Calculated properties

GGA-PBEsol predicts that Mo1 O6 Re1 in P4212, No. 90 has an a-axis lattice constant of 5.322 Å, a lattice parameter c of 7.605 Å, a calculated density of 5.830 g/cm³ and a mean nearest-neighbor separation of 1.855 Å.